Computed values

At the r2SCAN ΔSCF level, the B_{Ga} defect in zinc-blende AsGa [F4̄3m, cubic] (charge 0, atom: As with 1 B at 2.17 Å and 3 Ga at 2.49 Å, 2.2 Å from the defect) (remark: such values missed their lab check; one k-point can split like atoms by about 0.3 eV) shows an EB(As 3d) − EB(As 3d, perfect crystal) of 0.22 eV, an initial-state contribution to the As 3d core-level shift relative to the perfect crystal of 0.23 eV and a screening contribution to the As 3d binding-energy shift with respect to the pristine crystal of -0.01 eV.